Simulation summary

Within DFT-r2SCAN, NaCr5Se8 [No. 12] is found to have a formation enthalpy of -0.83 eV per atom.

Within r²SCAN+U, Sr3V2O8 [R-3m] is found to have a formation enthalpy of -3.06 eV per atom.

Within r²SCAN+rVV10, Pb2CuF6 [P21/c] is found to have a formation enthalpy of -2.37 eV per atom.

Within r²SCAN+U, K5Mo11O31 [No. 1] is found to have a formation enthalpy of -2.03 eV per atom.

Ca2Rh3As [No. 166] was studied in DFT-r2SCAN, where its formation enthalpy equals -0.73 eV per atom.

In experiments on Ga2Te3 (α, F-43m), the formation enthalpy is -239 kJ/mol. Within r²SCAN+rVV10, Ga2Te3 [Imm2] is found to have a formation enthalpy of -0.37 eV per atom.

Within DFT-r2SCAN, CaIrO4 [No. 13] is found to have a formation enthalpy of -1.63 eV per atom.

Na3Pb5 [I-42d] (no spin) was studied in DFT-r2SCAN, where its formation enthalpy equals -0.19 eV per atom.

PtPb2 [No. 139] was studied in DFT-r2SCAN, where its formation enthalpy equals -0.14 eV per atom.

Experimentally, CuCl (nantokite, F-43m) has a formation enthalpy of -137.2 kJ/mol, or -0.711 eV/atom (298 K). Within r²SCAN+rVV10, CuCl [Fm-3m] is found to have a formation enthalpy of -0.46 eV per atom.

Within DFT-r2SCAN, CaZn [No. 221] is found to have a formation enthalpy of -0.23 eV per atom.

Within r²SCAN+rVV10, TlSnF3 [P1] is found to have a formation enthalpy of -2.25 eV per atom.

BaRh3Pb6 [No. 63] was studied in DFT-r2SCAN, where its formation enthalpy equals -0.33 eV per atom.

Zr4Co3Ni2Al3 [No. 38] was studied in r²SCAN+rVV10, where its formation enthalpy equals -0.46 eV per atom.

Within DFT-r2SCAN, NiPd3 [No. 166] is found to have a formation enthalpy of -0.02 eV per atom.

Within DFT-r2SCAN, LiRhIn2 [Fm-3m] is found to have a formation enthalpy of -0.50 eV per atom.

Within DFT-PBE, SrMgAu [No. 62] is found to have a formation enthalpy of -0.62 eV per atom.

Within r²SCAN+U, Fe2Rh3O8 [No. 12] is found to have a formation enthalpy of -1.25 eV per atom.

Within r²SCAN+U, CoFeTeO6 [P42nm] is found to have a formation enthalpy of -1.33 eV per atom.

LiVN2 [I-42d] was studied in r²SCAN+rVV10, where its formation enthalpy equals -1.02 eV per atom.

Within r²SCAN+U, SrLaVTcO6 [No. 7] is found to have a formation enthalpy of -2.89 eV per atom.

Ba3FeIrO7 [No. 107] was studied in DFT-r2SCAN, where its formation enthalpy equals -2.16 eV per atom.

Sr2Fe3As4 [No. 72] was studied in DFT-r2SCAN, where its formation enthalpy equals -0.65 eV per atom.

Within DFT-r2SCAN, Ru2MnGe [Cmcm] is found to have a formation enthalpy of -0.30 eV per atom.

TlBa2O3Br [No. 129] was studied in DFT-r2SCAN, where its formation enthalpy equals -2.12 eV per atom.

CsCo2Te2 [No. 139] (ISPIN = 1) was studied in r²SCAN+rVV10, where its formation enthalpy equals -0.24 eV per atom.

ellisite (Tl3AsS3) was studied in DFT-PBE, where its formation enthalpy equals -0.32 eV per atom.

Within DFT-r2SCAN, TaW2Ni2C3 [No. 139] is found to have a formation enthalpy of -0.04 eV per atom.

Within r²SCAN+rVV10, SrCdI4 [No. 12] is found to have a formation enthalpy of -1.29 eV per atom.

Cs2BrCl [No. 166] was studied in DFT-r2SCAN, where its formation enthalpy equals -2.13 eV per atom.

Within r²SCAN+U, HgCr2O7 [No. 167] is found to have a formation enthalpy of -1.35 eV per atom.

CsCuNpTe3 [No. 63] was studied in r²SCAN+rVV10, where its formation enthalpy equals -1.02 eV per atom.